Calculated properties

MnCd$_{3}$O$_{4}$ in P4/mmm, tetragonal; r2SCAN meta-GGA (remark: doubtful: it includes the strain energy of another functional's geometry); E$_{f}$ -1.38 eV atom⁻¹